First-principles data

unmodified (-111) face of monoclinic-phase HfO₂, ligand transfer O* + SOF2 → O-SOF* + F*, which hands F to a top Hf atom (originally bonded to 6 O), 1.31 nm² cell by r2SCAN+rVV10 -> F-Hf distance of the newly formed bond in the product 1.92 Å, S-O distance of the newly formed bond in the product 1.54 Å